First-principles data

bare (110) face of tungsten, reaction Hf(NO3)4 → HfN4O12* (with its ring open) at a full inhibitor layer of acetic acid (bound by AcOH → C2H3O2* + ½ H2; 7.4 per nm²), less one molecule per cell,, in-plane cell area 1.48 nm², pressure of the gas 10 Pa; transition-state theory on optB88-vdW//r2SCAN+rVV10 (remark: not checked against measurements; a higher saddle may lie on the way; an unconfirmed saddle; the inhibitors move aside, over an unknown barrier; with estimated vibrations); lg(k_rev/s⁻¹), T = 250 °C 0.7; log10 of the reactive uptake coefficient at 250 °C 0.0
wurtzite Al₀.₆₇Sc₀.₃₃N(0001) film sandwiched between Ti-terminated TiN(111) electrodes under short-circuit conditions, 8 cation planes thick, ordered alloy with zigzag chains of the rarer cation, at -1% biaxial strain, rock-salt TiN strained to fit the film, abrupt single-domain model; RPBE on r2SCAN+rVV10 geometries (remark: the same calculation in r2SCAN+rVV10 missed its lab check; the electrode is strained by up to 6.5%; includes any change in the interface's bonding); change in electron Schottky barrier height on polarization reversal (P away from minus toward the electrode) -1.04 eV
the gas-phase protolysis Pt(MeCp)(CH3)3 + CH3CH(CH3)OH → Pt(CH3CH(CH3)O)(MeCp)(CH3)2 + CH4; transition-state theory with Eckart tunneling on r2SCAN-D4//ωB97X-D3(BJ) (remark: the same calculation in ωB97M-V missed its lab check on rates); log10 k_HPL at 100 °C (k in cm³/molecule/s) -37.0; log10 k_HPL at 200 °C (k in cm³/molecule/s) -32.7; log10 k_HPL at 300 °C (k in cm³/molecule/s) -29.9; log10 k_HPL at 400 °C (k in cm³/molecule/s) -27.8
a free-standing (101) film of 8 cation layers cut from polar orthorhombic (Pca21) Hf0.5Zr0.5O2, polar axis c, Hf and Zr in alternate planes, 1×2 cell, with 1 × (F⁻ added on the positive face and O replaced by F on the negative face) per 74 Å² cell; r2SCAN+rVV10 (remark: not checked against measurements); mean QTAIM charge of the cations in cation plane 1 from the surface at the positive end of the polarization 2.61 e; mean QTAIM charge of the cations in cation plane 2 from the surface at the positive end of the polarization 2.65 e; mean QTAIM charge of the cations in cation plane 3 from the surface at the positive end of the polarization 2.67 e; mean QTAIM charge of the cations in cation plane 4 from the surface at the positive end of the polarization 2.67 e; mean QTAIM charge of the cations in cation plane 5 from the surface at the positive end of the polarization 2.67 e; mean QTAIM charge of the cations in cation plane 6 from the surface at the positive end of the polarization 2.67 e
Si₀.₅Ge₀.₅(100)-(2×1) with Cl-capped dimers (one Cl per dimer atom) and adsorbed N₂, adsorbed without dissociation, 0.82/nm²; r2SCAN+rVV10 (remark: one random arrangement of the alloy); smallest interatomic distance between non-bonded adsorbate N and surface Cl atoms 3.45 Å; largest change in N-N bond length on adsorption 0.000 Å
tetragonal (P42/nmc) HfO2, clamped to the polar phase's (101) plane at -1% biaxial strain, in its own lowest orientation; HSE06 on r2SCAN+rVV10 geometries (remark: not checked against measurements); calculated bandgap 6.35 eV
Zn-Si codoped zincblende GaN with 4.17% and 4.17% of the cations replaced, respectively, zero pressure, one Ga₄₄Zn₂Si₂N₄₈ SQS; HSE06 on r2SCAN+rVV10 geometries (remark: not checked against measurements); valence band offset relative to the wurtzite phase (anion-aligned) 0.36 eV; CBM relative to wurtzite CBM (aligned at the anions) -0.19 eV
non-crystalline In–Ga–Zn oxide with [In]:[Ga]:[Zn] = 2:1:2, Ga atom (bonded to 4 O; to 5 O without the defect; 2.43 Å from the defect) at an O vacancy holding one H (charge +1; as H on metal; the missing O was bonded to 2 In, 1 Ga and 1 Zn; nearest metals Zn at 1.9 Å, In at 2.2 Å, Ga at 2.4 Å, In at 2.6 Å and Zn at 3.1 Å); HSE06 on r2SCAN geometries (remark: such values missed their lab check; a learned potential made the glass); ⁷¹Ga C_Q -26.1 MHz
isolated system of one neutral iron atom and one neutral bromine atom, lowest electronic state obtained, classical binary collision, repulsive part of the potential only, energy in the centre-of-mass frame; scalar-relativistic ωB97M-V (remark: not checked against measurements); momentum-transfer cross section at 100 eV 3.77 Å²; momentum-transfer cross section at 300 eV 2.36 Å²; momentum-transfer cross section at 1000 eV 1.27 Å²; momentum-transfer cross section at 3000 eV 0.635 Å²
monoclinic (P21/c) ZrO₂ with Sc on 6.25% of cation sites and F on 3.12% of anion sites, zero pressure, one Zr₃₀Sc₂O₆₂F₂ SQS; DFT (PBEsol) (remark: not checked against measurements); one third of the trace of the optical dielectric tensor 5.20
the gas-phase silylation Al(CH3)2Cl + SiH2Cl2 → Al(SiHCl2)(CH3)2 + HCl; ωB97X-D3(BJ); entropy of activation at 298 K and 1 bar (singlet pathway, from separated reactants) -161.6 J/(mol K); ZPE contribution to ΔH‡ relative to the separated reactants on the singlet surface -4.7 kJ mol⁻¹
Al₂Ba₃Ge₂ (Immm), r2SCAN-optimized geometry with lattice parameters a < b < c; r2SCAN+SOC; ρλ along the a axis at constant λ 24.0 ×10⁻¹⁶ Ω m²; ρ₀λ product along b (constant mean free path approximation) 43.6 ×10⁻¹⁶ Ω m²; resistivity–mean free path product for transport along c, constant-λ approximation 466 ×10⁻¹⁶ Ω m²; ρλ product (constant mean free path, from the direction-averaged conductivity) 44.9 ×10⁻¹⁶ Ω m²
atomic Br adlayer on Hf/N-terminated HfN(100), surface cell area 1.03 nm²; RPBE//rev-vdW-DF2 (remark: not checked against measurements; the program warned about an electronic state); adsorbate formation energy averaged over the layer, 8.8 nm⁻², with the chemical potential set by Br₂(g) -1.97 eV
ZnO, Sb on the Zn site (Sb_Zn); HSE06 hybrid DFT (remark: a charge may not be stable; the host's gap may be too narrow); transition level ε(+2/+3) measured from the VBM 1.20 eV; transition level ε(+2/+3) measured down from the CBM 1.34 eV; transition level ε(+1/+2) measured from the VBM 1.37 eV; transition level ε(+1/+2) measured down from the CBM 1.18 eV
slab of Si(111) whose top-layer atoms are each capped with one H, etch step (*Si)SiI3 + HCl(g) → *SiH + SiI3Cl(g) (HCl breaking the last Si-Si back bond), 1.15 nm² surface cell; transition-state theory on HSE06-D3(BJ)//r2SCAN+rVV10 with a ωB97M-V cluster correction (remark: r2SCAN+rVV10 missed its lab check on barriers; a lower path may exist); log₁₀[r(1 Torr, 25 °C)/s⁻¹] for reaction from the gas phase (r per free site) -37.4; log₁₀[r(1 Torr, 250 °C)/s⁻¹] for reaction from the gas phase (r per free site) -20.1; log₁₀[r(1 Torr, 600 °C)/s⁻¹] for reaction from the gas phase (r per free site) -10.8; log base 10 of the per-second reaction rate constant of the adsorbed species at 25 °C -31.8; log base 10 of the per-second reaction rate constant of the adsorbed species at 250 °C -13.2
clean TiN(100), C atom (bonded to H and 2 C; one of 3 alike) of intact adsorbed benzaldehyde, 0.86 nm⁻² coverage; r2SCAN+rVV10; r(C-H) 1.09 Å; shortest C–C bond 1.37 Å; largest bond length d(C–C) 1.43 Å; vertical distance above the highest heavy atom of the adsorbate-free surface 2.7 Å